{"compound": "otherwise H-terminated GaN(0001) under +1.5% in-plane strain", "system": "reaction NH2* + H* → NH3(g) (recombinative desorption) at two neighbouring top atoms (Ga-NH2 and Ga-H), H on three top atoms in four, 1.08 nm² cell", "method": "rev-vdW-DF2//r2SCAN+rVV10", "remark": "not checked against measurements", "reaction energy (to the separated products) [eV]": 2.34, "reaction energy (to the adsorbed products, before desorption) [eV]": 0.62, "desorption energy of the gaseous product [eV]": 1.71}
{"compound": "α-cristobalite SiO2(101) carrying 4.9 Q3 silanols per nm², with 4.9 OH per nm² exchanged for Cl", "system": "1.63 nm² cell", "method": "HSE06//r2SCAN+rVV10", "shift of the vacuum level from the unmodified surface (against the potential deep in the slab) [eV]": 0.60}
{"compound": "reaction SiBr* → Br* + Si* on Mo/Si-terminated tetragonal MoSi2(110)", "method": "harmonic transition-state theory on RPBE//rev-vdW-DF2", "log10 of the forward rate constant in s⁻¹ (200 °C)": 11.8, "log10 of the forward rate constant in s⁻¹ (300 °C)": 11.9, "log10 of the forward rate constant in s⁻¹ (400 °C)": 12.0, "log10 of the backward rate constant in s⁻¹ (300 °C, per site at unit coverages)": 8.2}
{"compound": "dissociative electron ionisation of an isolated FeI(CO)2 molecule into Fe(CO)2⁺, atomic iodine and 2 outgoing electrons", "method": "CCSD(T)//ωB97X-D3(BJ)", "remark": "not checked against measurements", "thermochemical threshold energy at 0 K [eV]": 9.45}
{"compound": "gas-phase silyl group transfer between MoO2I2 and Si2H6 producing MoO2(SiH3)I and SiH3I", "method": "r2SCAN-D4//ωB97X-D3(BJ)", "remark": "not checked against measurements; DFT didn't confirm the whole path; part of the path wasn't followed, so the barrier may be higher", "transition-state enthalpy at 298 K (relative to the separated reactants, singlet path) [kJ/mol]": 131.6}
{"compound": "H_i in a-InGaZnO4 (quench rate 3 K/ps)", "system": "mean over samples", "method": "HSE", "remark": "a learned potential made the glass; not checked against measurements; the RPA puts such levels lower in energy; some of its traps are shallow in r2SCAN, and may ionise in a larger cell", "transition level below conduction band (+1/-1, between each charge's most stable site) [eV]": -0.66}
{"compound": "Al", "space_group": "Fm-3m, No. 225", "system": "isolated [100] nanowire with a diameter of 1.51 nm, made, 45 atoms per repeat", "method": "r²SCAN", "remark": "this method missed its lab check on elements' work functions", "work function [eV]": 4.21}
{"compound": "aqueous In-N bond-breaking reaction between H3PO4 and the [In(OH)3-NH2]⁻ cluster model of InN in caustic solution", "system": "3 further explicit waters, etchant at 1 mol/L, a path on which the metal first binds the new group", "method": "ωB97M-V/C-PCM//B3LYP-D4", "remark": "this method missed its lab check; the change with temperature is unreliable; the metal has fewer neighbors than in many solids, so may react far more easily than its film; the metal may hold too few waters; ωB97M-V's barriers on metals are below measured ones", "log10 of the Eyring rate per bond in s⁻¹ (80 °C, 1 mol/L of etchant)": 5.6, "log10 of the Eyring rate per bond in s⁻¹ (160 °C, 1 mol/L of etchant)": 7.0}
{"compound": "Hf0.5Zr0.5O2 (polar orthorhombic Pca2₁) doped with Ca on 3.12% of the cation sublattice and charge-balanced by vacancies on 1.56% of O sites", "system": "clamped to the polar phase's (001) plane at +1% biaxial strain, in its own lowest orientation, one quasi-random Zr16Hf15CaO63 cell", "method": "LDA", "remark": "not checked against measurements", "shortest edge of the pseudocubic cell [Å]": 4.975, "middle edge of the pseudocubic cell [Å]": 5.051, "longest edge of the pseudocubic cell [Å]": 5.251}
{"compound": "vacuum-separated HfO2 (010) slab containing 6 cation planes and constructed from the non-centrosymmetric orthorhombic structure (space group Pca2_1)", "system": "polar axis c, with 2 × (O replaced by NH) on each face per 26 Å² cell", "method": "r2SCAN+rVV10", "remark": "not checked against measurements; sensitive to the arrangement of H; the k-mesh can miss a band edge", "ionisation energy (mean of both faces) [eV]": 5.58, "electron affinity (mean of both faces) [eV]": 2.09, "calculated band gap (counting any surface states) [eV]": 3.49}
{"compound": "bare TiN(100) slab", "system": "reaction [C8H10N]* + Ru(EtCp)2 → EtCp* + [C8H10N]Ru(EtCp)* (Ru(EtCp)2 = bis(ethylcyclopentadienyl)ruthenium) at a full inhibitor layer of N,N-dimethylaniline (bound by PhNMe2 → C8H10N* + ½ H2; 2.2 per nm²), less one molecule per cell,, 1.78 nm² cell, gas at 10 Pa", "method": "transition-state theory on optB88-vdW//r2SCAN+rVV10", "remark": "not checked against measurements; from a constrained structure, not a true saddle; its electronic state is in doubt; with estimated vibrations", "log10 of the rate constant of the reaction from the adsorbed state in s⁻¹ (250 °C)": -39.0}
{"compound": "Ga-Zn-O in the amorphous phase (Ga:Zn at. ratio 1:1)", "system": "O atom (bonded to 1 Ga and 3 Zn; 2.78 Å from the defect) at an O vacancy holding two H (charge +2; as one H on metal and a hydroxyl; the missing O was bonded to 2 Ga and 1 Zn; nearest metals Ga at 1.7 Å, Ga at 2.1 Å, Zn at 2.2 Å, Zn at 3.3 Å and Zn at 3.5 Å)", "method": "r²SCAN", "remark": "not checked against measurements; a learned potential made the glass; without the cell's charged background, about 0.2 eV higher per unit of positive charge; with the core hole its sign may differ", "initial-state O 1s binding-energy shift (relative to its element's mean in the defect-free film) [eV]": 0.44, "initial-state O 1s binding-energy shift (relative to the same atom without the defect) [eV]": 0.16}
{"compound": "interstitial H near the interface of pseudomorphic Ge on Si(001)", "system": "2.7 Å into the Si from interface 1, bonded to 1 Ge + 1 Si at charge +1, bonded to 1 Si at charge -1, Fermi level at the VBM of Ge, against H2 molecules", "method": "HISS", "remark": "one site in one model; not checked against measurements", "formation energy (charge 0) [eV]": 1.90, "formation energy (charge -1) [eV]": 1.60}
{"compound": "Ru(0001) with one hcp-bound O atom per four top-layer Ru atoms (2×2 periodicity)", "system": "surface Ru atom (bonded to O and 9 Ru, and to Br of the adsorbate; 1.1 Å below the adsorbate-free surface's top heavy atom; one of 3 alike) beside adsorbed atomic Br, coverage 0.99 per nm²", "method": "RPBE ΔSCF on r2SCAN+rVV10 geometries", "core-level Ru 3d5/2 binding energy (from the Fermi level, calibrated to one measured line) [eV]": 280.18, "core-level Ru 3d5/2 binding-energy shift (relative to the substrate's own line) [eV]": 0.18}
{"compound": "the bcc Mo(110) / about 4 Å of melt-quenched MoO2 / bcc Mo(110) junction", "system": "the lowest in energy of 3 small samples, listed from the bottom up, close-packed rows parallel", "method": "RPBE", "remark": "the same calculation in r2SCAN missed its lab check; a learned potential made the glass; the film has reacted with the leads; a small or negative work is unsure", "relaxed work of separation (at the weakest rigid cut) [J/m²]": -0.30}
{"compound": "the gas-phase dissociative ionization e⁻ + SnHMe3 → SnHMe2 + CH3⁺ + 2 e⁻", "method": "r2SCAN-D4//ωB97X-D3(BJ)", "remark": "not checked against measurements", "thermochemical threshold energy at 0 K [eV]": 12.83}
{"compound": "Al–Ce co-doped polar o-phase Hf0.5Zr0.5O2 (Pca2_1) with Al on 12.5% and Ce on 6.25% of cation sites, compensated by vacancies on 3.12% of O sites", "system": "stress-free, one quasi-random Hf13Zr13Al4Ce2O62 cell", "method": "r2SCAN+rVV10", "mean Bader charge of Al [e]": 2.59, "mean Bader charge of Hf [e]": 2.72, "mean Bader charge of Zr [e]": 2.69, "mean Bader charge of Ce [e]": 2.39, "mean Bader charge of O [e]": -1.38}
{"compound": "H-covered InN(0001)", "system": "reaction H(g) + H* → H2(g) (abstraction by a radical) at a surface In atom, H on three top atoms in four, 1.30 nm² cell", "method": "HSE06-D3(BJ)//r2SCAN+rVV10", "remark": "r2SCAN+rVV10 missed its lab check on barriers; no saddle was found", "overall barrier (largest rise from any state to a later one, desorption included) [eV]": 0.18}
{"compound": "2L BN (parallel stacking, Ab Bc → Ab Ca sliding)", "system": "at +4% biaxial strain, sites lettered from the bottom, anions in capitals", "method": "LDA", "remark": "the same calculation in r2SCAN+rVV10 missed its lab check", "width of a shear domain wall (Frenkel-Kontorova model) [nm]": 5.96}
{"compound": "non-crystalline In–Ga–Zn oxide with [In]:[Ga]:[Zn] = 2:1:1", "system": "O atom (bonded to 2 In and 1 Ga; 2.38 Å from the defect) at an O vacancy (charge +2; the missing O was bonded to 3 In and 1 Zn; nearest metals Zn at 2.1 Å, In at 2.2 Å, In at 2.8 Å, In at 2.9 Å and Ga at 3.1 Å)", "method": "HSE06 on r2SCAN geometries", "remark": "such values missed their lab check; a learned potential made the glass; includes a lasting rearrangement of the glass", "quadrupole coupling C_Q of ¹⁷O [MHz]": 5.39}
{"compound": "the gas-phase dissociative ionization e⁻ + BH(OH)2 → B(OH)2⁺ + H + 2 e⁻", "method": "r2SCAN-D4//ωB97X-D3(BJ)", "remark": "not checked against measurements", "thermochemical threshold energy at 0 K [eV]": 11.20}
{"compound": "the reaction NH2* → NH* + H* on Ni(111)", "method": "optB88-vdW//rev-vdW-DF2", "remark": "the same calculation in rev-vdW-DF2 missed its lab check", "activation barrier from the adsorbed reactant [eV]": 0.82}
{"compound": "a parallel bilayer of SnS2 in AbC BcA stacking", "system": "sites lettered from the bottom, anions in capitals", "method": "optB86b-vdW", "remark": "not checked against measurements", "valence band maximum relative to the vacuum above [eV]": -6.867, "conduction band minimum relative to the vacuum above [eV]": -5.596}
{"compound": "ring species cyclo[C(CH3)(SiI3)CHCHCHCH] adsorbed on Si-terminated PtSi(011), axes ordered b < a < c", "method": "rev-vdW-DF2", "remark": "this method missed its lab check", "adsorption energy (negative if bound) [eV]": -1.89, "formation energy (against CH4(g), SiH4(g), HI(g) and H2(g)) [eV]": 2.50}
{"compound": "ZB GaAs", "system": "oxygen–vacancy defect pair (O_As–V_Ga), in its lowest form at each charge", "method": "HSE", "relaxation volume (charge 0) [Å³]": -28.5, "slope of the formation energy with tensile biaxial strain in the (001) plane (charge 0) [meV/%]": 147, "slope of the formation energy with tensile strain under uniaxial stress along [110] (charge 0, minimum over orientations) [meV/%]": 15, "slope of the formation energy with tensile strain under uniaxial stress along [110] (charge 0, maximum over orientations) [meV/%]": 129}
{"compound": "aqueous complex formation ([Ni(H2O)6]^2+ + CH3O3S^- = [Ni(CH3O3S)(H2O)5]^+ + H2O)", "system": "ligand, in any protonation state: methanesulfonate", "method": "ωB97M-V/C-PCM//B3LYP-D4 with no outer waters", "remark": "the same calculation in ωB97M-V/SMD missed its lab check", "log10 of the binding constant at 25 °C": 7.4}
{"compound": "monoclinic Hf0.5Zr0.5O2 (P21/c) with uncompensated O vacancies on 3.12% of O sites", "system": "clamped to the polar phase's (001) plane at +2% biaxial strain, in its own lowest orientation, one quasi-random Hf16Zr16O62 cell", "method": "r2SCAN+rVV10", "volume per cation site [Å³]": 34.79, "mean in-plane stress (positive if tensile) [GPa]": 0.3}
{"compound": "removal of one neutral bromine atom from gaseous MnBr(CO)4⁻ to leave Mn(CO)4⁻", "method": "ωB97M-V//ωB97X-D3(BJ)", "remark": "not checked against measurements; far from the other functionals; the double hybrid and the other functionals disagree", "dissociation energy at 0 K [eV]": 3.67}
{"compound": "OH-terminated amorphous Al2O3 (7.2 OH nm⁻²)", "system": "reaction [C6H6N]* + MoO2Br2 → Br* + [C6H6N]MoO2Br at a full inhibitor layer of aniline (bound by aniline + OH* → C6H6N* + H2O; 4.5 per nm²), 1.11 nm² cell", "method": "r2SCAN+rVV10", "remark": "not checked against measurements; from a constrained structure, not a true saddle; one patch of a glass that a learned potential made; the slab has a lower form; the top may be a constrained point on the way into the layer", "transition-state energy (relative to the separated reactants) [eV]": 1.09}
{"compound": "gaseous MoO2(NH2)⁻", "system": "singlet, anion of: amidodioxomolybdenum", "method": "ωB97X-D3(BJ)", "Mo-O distance (center to ligand) [Å]": 1.719, "Mo-N distance [Å]": 1.980, "N-Mo-O angle [degrees]": 120, "O-Mo-O angle [degrees]": 120}
{"compound": "solid Ti(C12H20N)(C7H7) (C12H20N has SMILES CC(C)(C)c1ccc(C(C)(C)C)[n-]1, C7H7 has SMILES C1=CC=C[CH-]C=C1)", "system": "molecular crystal, space group P21/c, 4 formula units per primitive cell, hypothetical packing copied from the Zr analogue", "method": "r2SCAN-D4//rev-vdW-DF2", "remark": "the same calculation in rev-vdW-DF2 missed its lab check on differences between like compounds", "static sublimation energy (no vibrations) [kJ/mol]": 104.2, "sublimation enthalpy at 298 K (estimated as the static energy minus 2RT) [kJ/mol]": 99.2, "D4 dispersion part of the static sublimation energy [kJ/mol]": 69.7}
{"compound": "gaseous TiCl4(PMe3)", "system": "name: tetrachloro(trimethylphosphine)titanium", "method": "ωB97M-V//ωB97X-D3(BJ)", "Cl 3p share of the orbital emptied by vertical ionization [%]": 38, "P 3p share of the orbital emptied by vertical ionization [%]": 35, "C 2p share of the orbital emptied by vertical ionization [%]": 7, "Ti 3d share of the orbital emptied by vertical ionization [%]": 7, "P 3s share of the orbital emptied by vertical ionization [%]": 6, "H 1s share of the orbital emptied by vertical ionization [%]": 5}